{"formula": "pristine GaP(110)", "case": "etch step *GaCl + Cl2(g) → *GaCl-Cl + Cl (on 1 P), where Cl is shared with Ga (Cl2 splitting its Cl-Cl bond; once the site has reacted with 1 Cl2), 1.25 nm² surface cell", "xc": "r2SCAN+rVV10", "change in the cell's outward dipole (with the products adsorbed, from the surface before the step) [e Å]": 0.04}
{"formula": "a-Ga-Zn-O (cation ratio Ga:Zn = 2:1)", "case": "O atom (bonded to 3 Ga; 3.09 Å from the defect) at an O vacancy holding one H (charge +1; as H on metal; the missing O was bonded to 3 Ga; nearest metals Ga at 1.8 Å, Ga at 1.9 Å, Ga at 2.9 Å, Ga at 3.5 Å and Zn at 3.5 Å)", "xc": "DFT-r2SCAN", "remark": "such values missed their lab check; a learned potential made the glass", "quadrupole coupling C_Q of ¹⁷O [MHz]": 5.46, "field-gradient asymmetry η": 0.66}
{"formula": "α-cristobalite SiO₂(101) at a hydroxyl coverage of 4.9 nm⁻² (one OH per silanol Si)", "case": "reaction O-H* + O-AlMe(OiPr)* → (O)2Al(OiPr)* + CH4 (later ligand exchange; following O-H* + AlMe2(OiPr) → O-AlMe(OiPr)* + CH4; the grafted Al is bonded to one O and one OH of the surface), 1.63 nm² supercell", "xc": "r2SCAN+rVV10", "remark": "not checked against measurements", "reaction energy (to the separated products) [eV]": -0.54, "reaction energy (to the adsorbed products, before desorption) [eV]": -0.70, "desorption energy of the gaseous product [eV]": 0.16}
{"formula": "ligand redistribution WHF₅(g) + AlH₃(g) → WH₂F₄(g) + AlH₂F(g)", "xc": "ωB97X-D3(BJ)", "W-F distance (reacting bond in the first reactant) [Å]": 1.84, "W-F Mayer bond order (reacting bond in the first reactant)": 1.08, "Hirshfeld charge on the W in the first reactant [e]": 0.91, "Al-H distance (reacting bond in the second reactant) [Å]": 1.59, "Al-H Mayer bond order (reacting bond in the second reactant)": 0.95, "Hirshfeld charge on the Al in the second reactant [e]": 0.49}